Crystal; Symmetry; Case; Functional; Remark; Result
Ga3Cs2; I4/mmm; -; DFT-r2SCAN; -; "unit-cell parameter a 6.200 Å; unit-cell edge length c 16.63 Å; crystal density 4.937 g/cm^3; average distance from each atom to its closest neighbor 3.059 Å; shortest interatomic distance d_min 2.561 Å"
Cu3Nb2O8; P-1; Zn substituting for Nb, 1 in 4; DFT-HSE06; not the ground state; "unit-cell parameter a 5.296 Å; length of lattice vector b 5.318 Å; unit-cell edge length c 6.077 Å; average distance from the dopant site to its 6 nearest neighbors 2.271 Å; atomic volume change ΔΩ/Ω_0 -0.727 %"